{"formula": "F6 Hg2 Sn1", "sg": "P-31m, #162", "xc": "SevenNet-0 (machine-learned potential)", "C44 [GPa]": 16.65, "Poisson's ratio (Voigt–Reuss–Hill average)": 0.303, "longitudinal wave velocity of the polycrystalline aggregate [km s⁻¹]": 2.213, "shear sound speed (polycrystalline) [km s⁻¹]": 1.176, "ΘD (elastic) [K]": 150.4}
{"formula": "NaLiCl2", "sg": "P4/mmm", "xc": "PET-MAD-S 1.6 (machine-learned potential)", "C44 [GPa]": 16.70, "Poisson's ratio (Voigt–Reuss–Hill average)": 0.246, "longitudinal wave velocity of the polycrystalline aggregate [km s⁻¹]": 5.151, "shear sound speed (polycrystalline) [km s⁻¹]": 2.988, "ΘD (elastic) [K]": 366.0}